First-principles data

| crystal | case | method | remark | barrier to migrate 10 Å from its lowest site [eV] |
|---|---|---|---|---|
| Ru_i in amorphous Zr2Al2O7 | charge state q = +2, arithmetic mean over cells | HSE06 on r²SCAN geometries | not checked against measurements; a learned potential made the glass; a lower path may be missing | 3.66 |
| In_i in amorphous Al3O3N | charge state q = +1, arithmetic mean over cells | HSE06 on r²SCAN geometries | not checked against measurements; a learned potential made the glass | 3.64 |
| an extra Mo atom in amorphous Si2N2O | charge +1, mean over cells | DFT-r2SCAN | not checked against measurements; a learned potential made the glass; the guest binds to a flaw of the glass in some cells; an electronic state is unsure | 3.33 |
| Li_i in amorphous ZnSnO3 | charge state q = +1, arithmetic mean over cells | DFT-r2SCAN | not checked against measurements; a learned potential made the glass | 1.55 |
| one extra Al atom in porous carbon-doped silicon oxide (SiCOH) with two methyl groups for each three Si | charge state q = 0, arithmetic mean over cells | DFT-r2SCAN | not checked against measurements; the glass is a bond-switching model; a lower path may be missing | 2.49 |
| K_i in amorphous InGaZnO4 | charge state q = +1, arithmetic mean over cells | PBEsol on r²SCAN geometries | not checked against measurements; a learned potential made the glass; a lower path may be missing | 2.81 |
| Al_i in amorphous HfO2 | charge state q = +3, arithmetic mean over cells | r²SCAN+rVV10 on r²SCAN geometries | not checked against measurements; a learned potential made the glass; may be too low, as a lower state was found; a lower path may be missing | 3.74 |
| Cu_i in amorphous La2Si2O7 | charge state q = +1, arithmetic mean over cells | PBEsol on r²SCAN geometries | not checked against measurements; a learned potential made the glass; a lower path may be missing | 1.45 |
| Li_i in amorphous Si3N4 | charge state q = +1, arithmetic mean over cells | DD-PBE0 on r²SCAN geometries | not checked against measurements; a learned potential made the glass; the guest binds to a flaw of the glass in some cells | 2.16 |
| one additional Zn atom in an H-free amorphous SiOC network with 9% C | charge state q = 0, arithmetic mean over cells | DD-PBE0 on r²SCAN geometries | not checked against measurements; the glass is a bond-switching model; a lower path may be missing | 1.82 |
| extra Al atom in borophosphosilicate glass with 3 B and 2 P per 14 Si | charge state q = +1, arithmetic mean over cells | PBEsol on r²SCAN geometries | not checked against measurements; the glass is a bond-switching model | 4.32 |
| Na_i in amorphous Zr2Al2O7 | charge state q = +1, arithmetic mean over cells | DD-PBE0 on r²SCAN geometries | not checked against measurements; a learned potential made the glass | 2.32 |
| Na_i in amorphous WO3 | charge state q = +1, arithmetic mean over cells | HSE06 on r²SCAN geometries | not checked against measurements; a learned potential made the glass | 0.70 |
| Mg_i in amorphous GeO2 | charge state q = +2, arithmetic mean over cells | HSE06 on r²SCAN geometries | not checked against measurements; a learned potential made the glass | 1.42 |
| Al_i in amorphous SrTiO3 | charge state q = +3, arithmetic mean over cells | HSE06 on r²SCAN geometries | not checked against measurements; a learned potential made the glass; a lower path may be missing | 2.80 |
| Na_i in amorphous Ga2O3 | charge state q = +1, arithmetic mean over cells | HSE06 on r²SCAN geometries | not checked against measurements; a learned potential made the glass | 2.68 |
| extra Sr atom in FSG dielectric (SiOF) (7% F) | charge state q = +2, arithmetic mean over cells | PBEsol on r²SCAN geometries | not checked against measurements; the glass is a bond-switching model | 0.87 |
| Cu_i in amorphous Ta2O5 | charge state q = +2, arithmetic mean over cells | r²SCAN+rVV10 on r²SCAN geometries | not checked against measurements; a learned potential made the glass | 1.62 |
| amorphous SiOCN with 11% H and one added Li atom | charge state q = 0, arithmetic mean over cells | DD-PBE0 on r²SCAN geometries | not checked against measurements; the glass is a bond-switching model; charge or spin leaves the guest in some cells | 1.32 |
| Al_i in amorphous In2O3 | charge state q = +3, arithmetic mean over cells | DFT-r2SCAN | not checked against measurements; a learned potential made the glass | 3.17 |
| Na_i in amorphous AlN | charge state q = +1, arithmetic mean over cells | PBEsol on r²SCAN geometries | not checked against measurements; a learned potential made the glass; a lower path may be missing | 3.12 |
| amorphous SiBCN with 8% H and one added Li atom | charge state q = +1, arithmetic mean over cells | PBEsol on r²SCAN geometries | not checked against measurements; the glass is a bond-switching model; the guest binds to a flaw of the glass in some cells | 1.16 |
| an extra Cd atom in fluorosilicate glass (SiOF) with 7% F | charge 0, mean over cells | r²SCAN+rVV10 on r²SCAN geometries | not checked against measurements; the glass is a bond-switching model | 1.36 |
| interstitial Rh in a-SiCN:H with 39 at.% H | charge state q = 0, arithmetic mean over cells | r²SCAN+rVV10 on r²SCAN geometries | not checked against measurements; the glass is a bond-switching model | 1.79 |
| interstitial Na atom in organosilicate glass (SiCOH) with one methyl per three Si atoms | charge state q = 0, arithmetic mean over cells | PBEsol on r²SCAN geometries | not checked against measurements; the glass is a bond-switching model; charge or spin leaves the guest in some cells | 0.36 |
| extra Al atom in FSG dielectric (SiOF) (7% F) | charge state q = +1, arithmetic mean over cells | DFT-r2SCAN | not checked against measurements; the glass is a bond-switching model | 2.53 |
| interstitial Be in a-SiCN:H with 39 at.% H | charge state q = 0, arithmetic mean over cells | DD-PBE0 on r²SCAN geometries | not checked against measurements; the glass is a bond-switching model; a lower path may be missing | 3.82 |
| Cu_i in amorphous Sc2O3 | charge state q = +1, arithmetic mean over cells | r²SCAN+rVV10 on r²SCAN geometries | not checked against measurements; a learned potential made the glass | 1.51 |
| an extra Al atom in amorphous SiOₓ with x = 1.75 | charge 0, mean over cells | HSE06 on r²SCAN geometries | not checked against measurements; the glass is a bond-switching model | 2.29 |
| an extra Al atom in amorphous Si2N2O | charge 0, mean over cells | DD-PBE0 on r²SCAN geometries | not checked against measurements; a learned potential made the glass; a saddle is unconfirmed; a lower path may be missing; charge or spin leaves the guest in some cells; the guest binds to a flaw of the glass in some cells | 4.48 |
| added lithium atom in amorphous SiOₓ at x = 1.5 | charge state q = +1, arithmetic mean over cells | HSE06 on r²SCAN geometries | not checked against measurements; the glass is a bond-switching model | 0.63 |
| added sodium atom in amorphous SiOₓ at x = 1.5 | charge state q = +1, arithmetic mean over cells | PBEsol on r²SCAN geometries | not checked against measurements; the glass is a bond-switching model | 0.43 |